Simulation summary

When HfO2 (P42/nmc) is calculated with r²SCAN+rVV10, the bulk modulus K is 210 GPa. Experimentally, HfO2 (PbCl2 type, Pnma) has a bulk modulus of 340 GPa.
When CsCuO2 (Cmcm) is calculated with HSE06, the heat of formation is -0.9 eV/atom.
When Ni2IO6 (Pnnm) is calculated with r²SCAN+U, the calculated band gap is 0.0 eV.
We ran r²SCANh on Tm2Te4O11 (C2/c) and found that its ε∞ is 4.24, its frequency of the softest optical mode at the Brillouin-zone center is 40 cm-1 and its maximum zone-center phonon frequency with LO-TO splitting is 836 cm-1.
We ran Boltzmann equation in r²SCAN+rVV10, with Ca's mass set to 87.6 on Ca2TeCl2 (P-3m1) (temperature: 300, mass of: Ca, mass: 87.6) and found that its coherence fraction κC/(κP + κC) at 300 K from r2SCAN BTE calculations with one element's mass modified is 9.06 %, its 4-phonon to total scattering rate ratio τ_4ph⁻¹/τ_tot⁻¹ for heat-carrying modes with one element's mass rescaled (phonon BTE, r2SCAN, 300 K) is 14.1 %, its Λ50 at 300 K (phonon BTE, r2SCAN, mass of one element changed) is 10.4 nm, its r2SCAN phonon thermal conductivity in the a direction at 300 K from Boltzmann transport theory with one element's mass artificially altered is 1.82 W m-1 K-1, its r2SCAN lattice thermal conductivity κ_lat in the b direction at 300 K from the Boltzmann transport equation with one element's mass altered is 1.82 W m-1 K-1 and its c-axis lattice thermal conductivity at 300 K from the Boltzmann transport equation in r2SCAN with the atomic mass of one element altered is 1.98 W m-1 K-1.
When In3Se4 (Fd-3m) is calculated with r²SCAN+rVV10, the heat of formation is -0.6 eV/atom.
We ran derived from AMSET without the carriers' screening of phonons (r²SCAN's bands fitted to HSE06's, with spin-orbit coupling), and from the phonons' Boltzmann equation (r²SCAN) on BiRuTe (P21/c) and found that its maximum n-type thermoelectric figure of merit at 600 K (κL scaled from 300 K) is 0.312.
When CoPd2F9 (P321) is calculated with r²SCAN, the mass per unit volume is 4.61 g/cm³, the energy relative to competing phases is 60 meV per atom, the energy of cohesion is 3.38 eV/atom and the electronic density of states at the Fermi level N(EF) is 0.16 per eV per atom.